VSn2PtS8, ultrathin sheet, -0.8% biaxial strain in its plane
functional: PBEsol
E_vac − E_F: 6.1 eV

TaMoTe4, ultrathin sheet, +2% biaxial strain in its plane
functional: r²SCAN+rVV10
E_vac − E_F: 5.1 eV

ZrSnTe4, ultrathin sheet
functional: r²SCAN
E_vac − E_F: 5.5 eV

HfSnSe2Te2, ultrathin sheet
functional: HSEsol
remark: doubtful: this k-mesh is coarse for a metal
E_vac − E_F: 5.6 eV